At the r²SCAN+U level, ZnNi4O5 (No. 71) shows a percent a-axis strain at 1% volumetric strain of 0.33, a percent change in lattice parameter b per 1% change in volume of 0.33 and a linear strain along c (%) per 1% increase in volume of 0.34.
At the r2SCAN level, Sr2CuSi2O7 (No. 113) shows a percent a-axis strain at 1% volumetric strain of 0.27 and a linear strain along c (%) per 1% increase in volume of 0.46.
According to r2SCAN, Sr3CdIrO6 (R-3c) has a percent a-axis strain at 1% volumetric strain of 0.37 and a linear strain along c (%) per 1% increase in volume of 0.27.
According to r2SCAN, LiNbO3-type MgTiO3 (No. 161) has a percent a-axis strain at 1% volumetric strain of 0.29 and a linear strain along c (%) per 1% increase in volume of 0.42.
According to r2SCAN, SmCoGe2 (Cmcm) has a percent a-axis strain at 1% volumetric strain of 0.42, a percent change in lattice parameter b per 1% change in volume of 0.26 and a linear strain along c (%) per 1% increase in volume of 0.32.
According to r²SCAN+rVV10, α-GeSe has a percent a-axis strain at 1% volumetric strain of 0.43, a percent change in lattice parameter b per 1% change in volume of 0.01 and a linear strain along c (%) per 1% increase in volume of 0.56.
According to r2SCAN, BaAl4S7 (No. 31) has a percent a-axis strain at 1% volumetric strain of 0.39, a percent change in lattice parameter b per 1% change in volume of 0.30 and a linear strain along c (%) per 1% increase in volume of 0.31.
At the r²SCAN+rVV10 level, ordered Mg0.25Cd0.25Zn0.5Se (No. 121) shows a percent a-axis strain at 1% volumetric strain of 0.36 and a linear strain along c (%) per 1% increase in volume of 0.28.
At the r2SCAN level, Lu2Pd2Pb (P4/mbm) shows a percent a-axis strain at 1% volumetric strain of 0.32 and a linear strain along c (%) per 1% increase in volume of 0.37.
At the r²SCAN+U level, Fe2(SeO3)3 (No. 176) shows a percent a-axis strain at 1% volumetric strain of 0.42 and a linear strain along c (%) per 1% increase in volume of 0.15.
At the r2SCAN level, Ag3BiSe4 (No. 12) shows a percent a-axis strain at 1% volumetric strain of 0.05, a percent change in lattice parameter b per 1% change in volume of 0.45 and a linear strain along c (%) per 1% increase in volume of 0.50.
At the r²SCAN+rVV10 level, ordered MoSe0.5S1.5 (No. 156) shows a percent a-axis strain at 1% volumetric strain of 0.11 and a linear strain along c (%) per 1% increase in volume of 0.78.
According to r2SCAN, orthorhombic BaNb2O6 (No. 20) has a percent a-axis strain at 1% volumetric strain of 0.49, a percent change in lattice parameter b per 1% change in volume of 0.21 and a linear strain along c (%) per 1% increase in volume of 0.30.
According to r2SCAN, Pd7Se2 (P21/c) has a percent a-axis strain at 1% volumetric strain of 0.38, a percent change in lattice parameter b per 1% change in volume of 0.22 and a linear strain along c (%) per 1% increase in volume of 0.39.
According to r2SCAN, Na3WO4F (No. 62) has a percent a-axis strain at 1% volumetric strain of 0.59, a percent change in lattice parameter b per 1% change in volume of 0.25 and a linear strain along c (%) per 1% increase in volume of 0.17.
According to r²SCAN+rVV10, BaAg2Te2 (No. 62) has a percent a-axis strain at 1% volumetric strain of 0.42, a percent change in lattice parameter b per 1% change in volume of 0.28 and a linear strain along c (%) per 1% increase in volume of 0.30.
At the r2SCAN level, ordered TiGe0.5Si1.5 (No. 59) shows a percent a-axis strain at 1% volumetric strain of 0.26, a percent change in lattice parameter b per 1% change in volume of 0.22 and a linear strain along c (%) per 1% increase in volume of 0.52.
According to r2SCAN, YNiGa4 (No. 63) has a percent a-axis strain at 1% volumetric strain of 0.28, a percent change in lattice parameter b per 1% change in volume of 0.36 and a linear strain along c (%) per 1% increase in volume of 0.36.
According to r²SCAN+U, MnIn2F6 (No. 2) has a percent a-axis strain at 1% volumetric strain of 0.77, a percent change in lattice parameter b per 1% change in volume of 0.10 and a linear strain along c (%) per 1% increase in volume of 0.13.
At the r2SCAN level, Ca3Cu2Zn2P4 (No. 164) shows a percent a-axis strain at 1% volumetric strain of 0.26 and a linear strain along c (%) per 1% increase in volume of 0.47.
At the r²SCAN+rVV10 level, Mg2TeSe (I-42d) shows a percent a-axis strain at 1% volumetric strain of 0.34 and a linear strain along c (%) per 1% increase in volume of 0.33.
At the r2SCAN level, InP3O9 (No. 9) shows a percent a-axis strain at 1% volumetric strain of 0.30, a percent change in lattice parameter b per 1% change in volume of 0.20 and a linear strain along c (%) per 1% increase in volume of 0.31.
According to r2SCAN, YAu2Si2 (I4/mmm) has a percent a-axis strain at 1% volumetric strain of 0.40 and a linear strain along c (%) per 1% increase in volume of 0.20.
According to r2SCAN, Ni2Ge (No. 194) has a percent a-axis strain at 1% volumetric strain of 0.28 and a linear strain along c (%) per 1% increase in volume of 0.44.